DFT results

[GGA-PBEsol] TiVSi4 (F222), (110) surface, 4.0 Å film: specific surface energy = 2.09 J m-2
[PBE+D3(BJ)] Ta2WMoS8 (P1), phosphorus substitutional on sulfur (site 2 of 8), substituted fraction x = 1/16: substitutional energy = 2.20 eV
[GGA-PBEsol] Sb3GaS4Te2, free-standing 2D crystal (remark: doubtful): electron affinity χ = 4.48 eV
[GGA-PBEsol] BAlAsBi (R3m): unit-cell parameter a = 3.925 Å, lattice constant c = 19.60 Å, D_calc = 6.128 g/cm3, average nearest-neighbor distance ⟨d_NN⟩ = 2.249 Å, shortest interatomic distance = 2.077 Å
[PBE+D3] Ga3AlPSb3 (Cm) (remark: doubtful: it includes the strain energy of another functional's geometry): heat of formation = -0.21 eV/atom
[r²SCAN+D3(BJ)] GaS (R-3m), carbon substitutional on gallium, dopant: C, 12.5%: unit-cell parameter a = 3.552 Å, lattice constant c = 22.60 Å, ⟨d⟩ from the doped site to its 4 NNs = 1.994 Å, ΔV/V (per-atom volumes) = -4.579 %
[GGA-PBE] Sn2Ge3S7Se3, free-standing 2D crystal (remark: doubtful): E_vac − E_VBM = 5.99 eV
[RPBE] Cs2FeCdC6N6 (Fm-3m), neutral carbon antisite on the nitrogen site, 32-atom cell, chemical potentials of the pure elements (remark: doubtful: it includes the strain energy of another functional's geometry): defect formation enthalpy ΔH_f = 3.98 eV